1. PtGe15O32 [C2], start: r²SCAN: GW (G0W0@r2SCAN) calculated band gap 4.2 eV
2. monoclinic CoCuO2 [No. 12]: r2SCAN+U calculated least direct gap 1.65 eV
3. rhombohedral Ga7Se10 [No. 155], (10-10)-oriented surface, slab: large: the study of adsorption in HSE06 (starting from r2SCAN+rVV10's structures) adsorption energy of CO by HSE06 -0.47 eV
4. NdB6 [Pm-3m], temperature: 1600: PET-OMat corrected by r2SCAN difference between the largest and the smallest expansion along the cell's axes, from 300 K to 1600 K, in dynamics under a potential corrected by DFT 0.0 10⁻⁶/K
5. triclinic GdO12Sc3Y2 [No. 1]: r²SCAN density 5.18 g/cm³, energy above competing phases 62 meV/atom, cohesive energy 6.38 eV/atom
6. Al3BC [R3m]: r²SCAN shear modulus 123 GPa, Young's modulus 289 GPa
7. PtZnSi [F-43m]: r²SCAN shear modulus 16 GPa, Young's modulus 45 GPa
8. trigonal CoGaGeNiSn [No. 156]: r²SCAN density 8.40 g/cm³, energy above competing phases 142 meV/atom, cohesive energy 3.94 eV/atom, states at Fermi level 0.32 per eV per atom
9. Rb31SrLaTi7O32 [P1], (010) surface: r²SCAN (remark: may be polar) surface energy 0.5 J/m2
10. rhombohedral gallium molybdate (Ga2Mo3O12) [No. 148]: r²SCAN bulk modulus 24 GPa
11. CoSc2O4 [Pnma]: r2SCAN+U shear modulus 61 GPa, Young's modulus 149 GPa
12. rhombohedral Al3CuHf6Pd2 [No. 166], interstitial N atom (N_i): r²SCAN binding energy of one added N atom 4.51 eV, volume that one added N atom takes up -0.6 Å³, change of the cell's net moment with one N atom added 0.00 μB
13. hexagonal NRe2 [No. 194], (0001)-oriented surface: r²SCAN work function 5.8 eV
14. V3P [P42/n]: r²SCAN volume 13 Å³/atom
15. cubic LaPb7 [No. 225]: r²SCAN density 10.71 g/cm³, energy above competing phases 32 meV/atom, cohesive energy 3.20 eV/atom, states at Fermi level 0.55 per eV per atom
16. trigonal AlB3V [No. 164], neutral missing Al atom (Va_Al), Al-rich: r²SCAN formation energy 1.2 eV
17. NiHf2S4 [P-3m1]: r²SCAN formation energy -1.5 eV/atom
18. trigonal Pt3W [No. 164]: r²SCAN volume 15 Å³/atom
19. rhombohedral B16Ga4Hf2Mg2Sc5 [No. 166]: r²SCAN density 5.48 g/cm³, states at Fermi level 0.26 per eV per atom
20. triclinic Al7GaLa7O24Pb [No. 1]: r2SCANh calculated band gap 1.7 eV
21. monoclinic Ba4La8O20SnZn3 [No. 3]: r2SCAN+U shear modulus 47 GPa, Young's modulus 123 GPa
22. Sc9Al [P-6m2]: r²SCAN (remark: the magnetic order is undecided) largest atomic moment 0.45 μB, magnetisation 0.29 T, size of the spin polarisation at Fermi level 9 %, lead of parallel spins over the best other order 0.0 meV per magnetic atom
23. monoclinic La6N10Zr3 [No. 12]: r²SCAN magnetic moment 0.0 μB/atom
24. orthorhombic Li2MnO4Ti [No. 74], ion: Li, by: vacancy, directions: 3: a learned potential (on structures that it relaxed and DFT didn't) migration barrier for Li by vacancies in all three directions, by a learned potential 0.20 eV